Computed values

compound, space group, case, method, remark, formation energy per atom [eV atom⁻¹]
GeSiCSn, Pmm2, -, PBE, -, 0.4
RuNb3O8, Immm, -, SCAN, doubtful: it includes the strain energy of another functional's geometry, -2.6
MgEuNdP3, Pnma, -, PBE+U, -, -1.0
LiTiAg2, Fm-3m, -, SCAN, doubtful: it includes the strain energy of another functional's geometry, 0.0
TaW3S8, Pmm2, -, r2SCAN, doubtful: it includes the strain energy of another functional's geometry, -1.0
Mn2PVS6, -, sheet, MACE-MPA-0 (machine-learned potential), -, -0.5
LaTiO3, P3m1, -, r2SCAN, -, -3.1
Cd2SSe, P3m1, -, PBEsol+D3(BJ), -, -0.6